DFT results

PbZnS2 (P-4m2) by PBEsol → volume per atom 25.8 A^3/atom
C3PbSi2 (P6_3mc) by PET-OMat-S (machine-learned potential) → volume per atom 13.0 A^3/atom